Calculated properties

Calculations on C42H24N16S2 (space group P-1) with DFT (LDA) yield a DOS near EF (about ±0.4 eV) of 0.067 states/eV per atom. Calculations on monoclinic La8Sb3As2S3 (space group C2/m, monoclinic) ([001] axis strained uniaxially by +0.5%) with optB88-vdW yield a DOS near EF (about ±0.4 eV) of 0.400 states/eV per atom.